Calculated properties

Formula, Case, Theory, Remark, Energy required to break the bond at T = 0 K [eV]
gas-phase dissociation SnCp2 → SnCp + Cp, -, PBE0-D3(BJ)//ωB97X-D3(BJ), not checked against measurements, 2.70
gas-phase dissociation ZnH(SMe) → Zn(SMe) + H, -, r2SCAN-D4//ωB97X-D3(BJ), not checked against measurements, 3.24
gas-phase dissociation AlF3(thf) → AlF2(thf) + F, thf: tetrahydrofuran, r2SCAN-D4//ωB97X-D3(BJ), not checked against measurements, 7.03
gas-phase dissociation nPrCOOH → CH3CH2CH2CO2 + H, parent molecule: butyric acid, B2GP-PLYP-D3(BJ)//ωB97X-D3(BJ), not checked against measurements, 4.57
Cl atom loss from gaseous WFCl₄ to form WFCl₃, -, ωB97M-V//ωB97X-D3(BJ), not checked against measurements, 2.96
Cl atom loss from gaseous SiHClI to form SiHI, -, CCSD(T)//ωB97X-D3(BJ), not checked against measurements, 3.25
gas-phase dissociation Ru(allyl)(cod) → Ru(cod) + allyl, "cod: 1,5-cyclooctadiene", r2SCAN-D4//ωB97X-D3(BJ), not checked against measurements, 2.74
gas-phase dissociation Mg(OH)(OiPr) → Mg(OiPr) + OH, -, r2SCAN-D4//ωB97X-D3(BJ), not checked against measurements, 4.42
gas-phase dissociation ZrCl3(StBu) → ZrCl2(StBu) + Cl, -, r2SCAN-D4//ωB97X-D3(BJ), not checked against measurements, 5.08
gas-phase dissociation GaH2(SiMe3) → GaH2 + SiMe3, -, B2GP-PLYP-D3(BJ)//ωB97X-D3(BJ), not checked against measurements, 2.97
H atom loss from gaseous AsH₂(OH) to form AsH(OH), -, r2SCAN-D4//ωB97X-D3(BJ), not checked against measurements, 2.83
the gas-phase dissociation GaCl2(NSi2H6) → GaCl2 + NSi2H6, -, r2SCAN-D4//ωB97X-D3(BJ), not checked against measurements, 3.64
Cl atom loss from gaseous SiCl₃ to form SiCl₂, -, r2SCAN-D4//ωB97X-D3(BJ), not checked against measurements, 3.14
the gas-phase dissociation PH2(NHMe) → PH2 + NHMe, -, B2GP-PLYP-D3(BJ)//ωB97X-D3(BJ), not checked against measurements, 2.99
the gas-phase dissociation WF5(OEt) → WF4(OEt) + F, -, ωB97M-V//ωB97X-D3(BJ), not checked against measurements, 4.86
gas-phase dissociation TiCpMe → TiCp + CH3, -, r2SCAN-D4//ωB97X-D3(BJ), not checked against measurements; a ground state's spin is unsure, 2.81
La(SiH₃)Cl₂ → LaCl₂ + SiH₃ (gas phase), -, r2SCAN-D4//ωB97X-D3(BJ), not checked against measurements, 2.19
gas-phase dissociation TeMe(SiH3) → Te(SiH3) + CH3, -, r2SCAN-D4//ωB97X-D3(BJ), not checked against measurements, 2.01
the gas-phase dissociation SiF(OEt) → Si(OEt) + F, -, PBE0-D3(BJ)//ωB97X-D3(BJ), not checked against measurements, 6.29
gas-phase dissociation HfPhCl3 → HfCl3 + Ph, -, ωB97M-V//ωB97X-D3(BJ), not checked against measurements, 3.86
the gas-phase dissociation IrBr(CO)2 → IrBr(CO) + CO, -, PBE0-D3(BJ)//ωB97X-D3(BJ), "not checked against measurements; includes a large, rough spin-orbit shift", 2.68
the gas-phase dissociation InCl2(NMe3) → InCl2 + NMe3, -, r2SCAN-D4//ωB97X-D3(BJ), not checked against measurements, 1.14
gas-phase dissociation GeH3(vinyl) → GeH2(vinyl) + H, -, PBE0-D3(BJ)//ωB97X-D3(BJ), not checked against measurements, 3.37
gas-phase dissociation InF3(NCMe) → InF3 + MeCN, NCMe: acetonitrile, ωB97M-V//ωB97X-D3(BJ), not checked against measurements, 1.13
gas-phase dissociation MoF5(SMe) → MoF4(SMe) + F, -, PBE0-D3(BJ)//ωB97X-D3(BJ), not checked against measurements, 2.99
the gas-phase dissociation AlMe2(StBu) → AlMe2 + StBu, -, ωB97M-V//ωB97X-D3(BJ), not checked against measurements, 4.06
the gas-phase dissociation WClBr2 → WClBr + Br, -, ωB97M-V//ωB97X-D3(BJ), not checked against measurements; a ground state's spin is unsure, 3.73
gas-phase dissociation SiMe3(OPh) → SiMe3 + OPh, -, B2GP-PLYP-D3(BJ)//ωB97X-D3(BJ), not checked against measurements; spin-contaminated, 4.51
MoF₅(SH) → MoF₅ + SH (gas phase), -, PBE0-D3(BJ)//ωB97X-D3(BJ), not checked against measurements, 1.26
gas-phase dissociation B(vinyl)Cl2 → BCl2 + C2H3, -, PBE0-D3(BJ)//ωB97X-D3(BJ), not checked against measurements, 4.85
Cl atom loss from gaseous HfCl(OH) to form Hf(OH), -, ωB97M-V//ωB97X-D3(BJ), not checked against measurements; the spin-orbit correction may lower a closed shell slightly too much, 5.20
the gas-phase dissociation HfCl3(OPh) → HfCl3 + OPh, -, ωB97M-V//ωB97X-D3(BJ), not checked against measurements, 4.59